Calculated properties

gaseous Co(MeCp)(C4H6), name: (butadiene)(methylcyclopentadienyl)cobalt
functional: ωB97M-V without VV10//ωB97X-D3(BJ)
permanent dipole moment (PDM): 1.03 D

2H-WSe2 (P63/mmc) substitutionally doped with chlorine to 6.7×10²⁰ cm⁻³ (2.08% of the selenium sites), bulk layered material, neutral dopants in a periodic supercell, r2SCAN+rVV10 lattice constants of the pristine host
functional: r2SCAN on r2SCAN+rVV10 geometries
remark: the same calculation in HSE06 missed its lab check
spin-orbit correction to the optical effective mass m*_opt in a rigid-band model of the pristine host at equal electron density: 4 %

reaction Ru(chd)(CO)3* → Ru(cyclo[CH2CHCHCHCHCH])(CO)3* + H* on Al/Ru-terminated RuAl(110), chd: 1,3-cyclohexadiene
functional: rev-vdW-DF2
remark: this method puts whole depositions too far uphill; a ligand is bound by another atom than usual
ΔrE for separately adsorbed species: -0.35 eV

α-cristobalite SiO2(101) with 4.9 single silanols per nm², band of the Si-O stretch of O bonded to Hf and Si (mixed with the Hf-O stretch of O bonded to Hf and Si; one mode per cell) at the reacting site before the step O-HfCl3* + H2 → O-HfHCl2* + HCl (earlier: HfCl4 binds at O-H and loses Cl as HCl), 1.6 nm² cell
functional: r2SCAN+rVV10
remark: not checked against measurements
infrared intensity per cell for polarization perpendicular to the surface: 320 km/mol

hexagonal CdS (cadmium sulfide) (P63mc), wurtzite, uniaxial tension along [0001], all other stress components relaxed
functional: DFT-r2SCAN
interatomic distance of the most elongated Cd-S neighbor pair at 12.5% strain in tension: 2.692 angstrom
interatomic distance of the most elongated Cd-S neighbor pair at 15% strain in tension: 2.765 angstrom
interatomic distance of the most elongated Cd-S neighbor pair at 16.9% strain in tension: 2.840 angstrom
interatomic distance of the most elongated Cd-S neighbor pair at 17.5% strain in tension: 2.873 angstrom
interatomic distance of the most elongated Cd-S neighbor pair at 18.1% strain in tension: 2.905 angstrom
interatomic distance of the most elongated Cd-S neighbor pair at 18.8% strain in tension: 2.946 angstrom

near-interface arsenic vacancy at the Al2O3/In0.5Ga0.5As(001) interface with cation termination, 2.0 Å deep in In0.5Ga0.5As, measured from interface 1 (upper cation-terminated (001) face of In0.5Ga0.5As against Al2O3), 2 Ga + 2 In neighbours
functional: HISS
remark: one site in one model; shallow levels aren't counted; includes a wider rearrangement of the stack
equilibrium charge state with EF = E_VBM of In0.5Ga0.5As: 1 e
thermodynamically stable charge state at EF = E_CBM in In0.5Ga0.5As: -1 e

gas-phase reaction Ru(CO)4(py) → Ru(CO)4 + pyridine, py: pyridine
functional: a collision-limit estimate on r2SCAN-D4//PBE0-D3(BJ)
remark: not checked against measurements
common logarithm of an upper bound on the high-pressure-limit rate constant in s⁻¹ at 200 °C: 6.3
common logarithm of an upper bound on the high-pressure-limit rate constant in s⁻¹ at 300 °C: 8.4
common logarithm of an upper bound on the high-pressure-limit rate constant in s⁻¹ at 400 °C: 9.9

β-Si3N4 (0001) facet functionalized with NH2 at 6.0/nm² and NH at 6.0/nm², C atom (in C5H4F3O2, which has no bond to the surface; bonded to O and 2 C; one of 2 alike) of reacted trifluoroacetylacetone (enol) (split into C5H4F3O2 (with no bond to the surface) and H (on N)), surface coverage 0.67 nm⁻²
functional: r2SCAN ΔSCF on r2SCAN+rVV10 geometries
remark: not checked against measurements; other products may be lower
core-level C 1s binding-energy shift (relative to C bonded to O and 2 C in gaseous Htfac, C-O 1.24 Å, C-C 1.41 to 1.54 Å): -2.83 eV
initial-state part of the C 1s shift (relative to C bonded to O and 2 C in gaseous Htfac, C-O 1.24 Å, C-C 1.41 to 1.54 Å): -1.81 eV
final-state (screening) part of the C 1s shift (relative to C bonded to O and 2 C in gaseous Htfac, C-O 1.24 Å, C-C 1.41 to 1.54 Å): -1.02 eV